{"compound": "V2RuB2", "space_group": "P4/mbm", "method": "r²SCAN", "interband ε2 (0.5 eV)": 110, "interband ε2 (0.75 eV)": 50, "interband ε2 (1 eV)": 37, "interband ε2 (1.25 eV)": 37, "interband ε2 (1.5 eV)": 30, "interband ε2 (2 eV)": 24}
{"compound": "Cs2TlAg2Br7", "space_group": "I4/mmm", "method": "r²SCAN+rVV10", "interband ε2 (0.5 eV)": 6.7, "interband ε2 (0.75 eV)": 5.1, "interband ε2 (1 eV)": 6.1, "interband ε2 (1.25 eV)": 6.1, "interband ε2 (1.5 eV)": 3.5, "interband ε2 (2 eV)": 0.84}
{"compound": "Nb2Ni3Ga", "space_group": "Fmmm", "method": "r²SCAN", "interband ε2 (0.5 eV)": 56, "interband ε2 (0.75 eV)": 50, "interband ε2 (1 eV)": 41, "interband ε2 (1.25 eV)": 37, "interband ε2 (1.5 eV)": 34, "interband ε2 (2 eV)": 31}
{"compound": "CaY4In5", "space_group": "P4/mmm", "method": "r²SCAN", "interband ε2 (3 eV)": 11, "interband ε2 (5 eV)": 5.2}
{"compound": "NbCr2Ni9", "space_group": "P4/mmm", "method": "r²SCAN", "interband ε2 (3 eV)": 21, "interband ε2 (5 eV)": 7.5}
{"compound": "Pd12Cu3Ga", "space_group": "P4/mmm", "method": "r²SCAN", "interband ε2 (0.5 eV)": 99, "interband ε2 (0.75 eV)": 49, "interband ε2 (1 eV)": 37, "interband ε2 (1.25 eV)": 28, "interband ε2 (1.5 eV)": 24, "interband ε2 (2 eV)": 17}
{"compound": "Pa2GeAs3", "space_group": "P-4m2", "method": "r²SCAN", "interband ε2 (3 eV)": 15, "interband ε2 (5 eV)": 11}
{"compound": "V3Ru4Ge", "space_group": "R-3m", "method": "r²SCAN", "interband ε2 (0.5 eV)": 50, "interband ε2 (0.75 eV)": 37, "interband ε2 (1 eV)": 26, "interband ε2 (1.25 eV)": 27, "interband ε2 (1.5 eV)": 39, "interband ε2 (2 eV)": 43}
{"compound": "CaPtGa2", "space_group": "Cmcm", "method": "r²SCAN", "interband ε2 (3 eV)": 10, "interband ε2 (5 eV)": 6.0}
{"compound": "La6Co2Rh", "space_group": "P-31m", "method": "r²SCAN+rVV10", "interband ε2 (0.5 eV)": 42, "interband ε2 (0.75 eV)": 33, "interband ε2 (1 eV)": 38, "interband ε2 (1.25 eV)": 35, "interband ε2 (1.5 eV)": 25, "interband ε2 (2 eV)": 16}
{"compound": "RuPt", "space_group": "Pmmn", "method": "r²SCAN", "interband ε2 (3 eV)": 17, "interband ε2 (5 eV)": 5.0}
{"compound": "LaYPd4Ga2", "space_group": "P-6m2", "method": "r²SCAN", "interband ε2 (3 eV)": 9.5, "interband ε2 (5 eV)": 7.5}
{"compound": "BaCuP2", "space_group": "P2/m", "method": "r²SCAN", "interband ε2 (0.5 eV)": 15, "interband ε2 (0.75 eV)": 9.1, "interband ε2 (1 eV)": 8.1, "interband ε2 (1.25 eV)": 17, "interband ε2 (1.5 eV)": 11, "interband ε2 (2 eV)": 6.1}
{"compound": "Li2PdBr5", "space_group": "Cmcm", "method": "r²SCAN+rVV10", "interband ε2 (0.5 eV)": 0.75, "interband ε2 (0.75 eV)": 1.0, "interband ε2 (1 eV)": 0.93, "interband ε2 (1.25 eV)": 1.4, "interband ε2 (1.5 eV)": 3.4, "interband ε2 (2 eV)": 6.8}
{"compound": "NiNSe", "space_group": "P2_1/c", "method": "r²SCAN+rVV10", "interband ε2 (3 eV)": 5.4, "interband ε2 (5 eV)": 3.4}
{"compound": "Co4Ga", "space_group": "I4/m", "method": "r²SCAN", "interband ε2 (0.5 eV)": 51, "interband ε2 (0.75 eV)": 29, "interband ε2 (1 eV)": 29, "interband ε2 (1.25 eV)": 27, "interband ε2 (1.5 eV)": 22, "interband ε2 (2 eV)": 17}